First-principles data

r2SCAN+U+rVV10 run on Mg₃Si₄O₁₀Cl₂ [C2/m] finished: volume per atom = 12.1 Å³ per atom
DFT-HSE06 run on NiTiF₈ [Pmmn] finished: calculated energy gap = 3.60 eV
DFT-PBEsol run on AcAl4 [I4/mmm] finished: density ρ = 5.08 g/cm3, decomposition energy (negative if stable) = -18 meV atom⁻¹, DOS(EF) = 0.48 per eV per atom
r2SCAN+rVV10 run on iridium monosulfide (IrS) [P4₂/mmc] finished: ΔEf = -0.07 eV per atom
rev-vdW-DF2 run on Pd₂WTe₆ [P3̄1m] (remark: the magnetic order is undecided) finished: magnetic moment = 0.10 μ_B/atom
MS2 run on Cs18Ti4O17 [P-1] finished: calculated energy gap = 1.56 eV
RPBE run on Ti3O2N2 [Cmmm], (010) surface finished: energy of nitrogen adsorption with the revised Perdew–Burke–Ernzerhof (RPBE) functional = 1.45 eV
DFT-r2SCAN run on KNaLaInPb₄ [P4/mmm] finished: volume per atom = 30.6 Å³ per atom